rev-vdW-DF2 run on GeBi₂Sb₂Te₇ (P3m1) (remark: doubtful: the gap is so narrow that the bands may be inverted) finished: mh* (harmonic average over directions) = 0.060 m₀
DFT-PBE run on CoPtNi2 (C2/m) finished: ΔHf = 0.0 eV per atom
DFT-PBEsol run on WAg (Cmmm) finished: longest W–X distance (X = first-shell neighbor) = 3.269 Å
DFT-PBE run on Bi₂Ca₄PN (Amm2) finished: DOS within ~0.2 eV of EF = 0.210 states/eV per atom
DFT-r2SCAN run on ScIn2AlO6 (Cm) (remark: doubtful: it includes the strain energy of another functional's geometry) finished: ΔHf = -2.6 eV per atom
PBE+D3(BJ) run on tetragonal Zn₃P₂ finished: computed energy gap = 0.3 eV [experimental value: band gap 1.5 eV (300 K, direct)]
revPBE+D3 run on ordered Ga₀.₅Al₀.₅N (Cm) finished: computed energy gap = 2.9 eV
DFT-PBE run on BiTlTe₂ (R-3m) finished: volume per atom = 36 Å³/atom